First-principles data

| formula | symmetry | case | theory | remark | isotropic hyperfine interaction with the ²⁹Si nucleus [MHz] | anisotropic ²⁹Si hyperfine constant b (A∥ = a + 2b) [MHz] |
|---|---|---|---|---|---|---|
| Si | - | fluorine in an interstitial position neighboring carbon in an interstitial position, charge 0, spin 1/2, about Cs symmetry, nucleus: Si with 1 C at 1.85 Å and 3 Si at 2.34 to 2.46 Å, 1.85 Å from the atom with the most spin | r2SCAN on HSE06 geometries | sensitive to the k-mesh; the isotropic part lacks core polarization | 31.2 | -0.71 |
| beta-Si3N4 | P63/m | P on Si's site next to interstitial O, charge 0, spin 1/2, about Cs symmetry, nucleus: Si with 4 N at 1.73 to 1.75 Å, 3.34 Å from the atom with the most spin, mean of 2 alike | r2SCAN on HSE06 geometries | the isotropic part lacks core polarization | 2.76 | -0.53 |